## quadruple perovskite CaCu3Mn4O12 in Im-3, at 600 K
r2SCAN+U results
upper cut-off frequency enclosing 50% of the integrated spectral thermal conductivity κ(ω) for 100 nm grains: 111 cm-1
upper cut-off frequency enclosing 90% of the integrated spectral thermal conductivity κ(ω) for 100 nm grains: 303 cm-1

## Tl2Cu2SnS4 in Ibam, on the r2SCAN structure
G0W0 from r2SCAN, plus r2SCAN's shift by spin-orbit coupling results
calculated direct band gap: 1.48 eV

## B6CdO18Sr6Zr in R-3, No. 148
r2SCAN results
electron-polaron mass m_pol: 3.5 m0

## AsIrLa4Te2 in P2/m, No. 10
r2SCAN+rVV10 results
iridium electric field gradient (V_zz): 43.7 ×10²¹ V/m²
quadrupole asymmetry parameter for iridium: 0.34
modulus of the iridium nuclear quadrupole coupling e²Qq/h: 863 MHz
highest NQR transition frequency for Ir: 439 MHz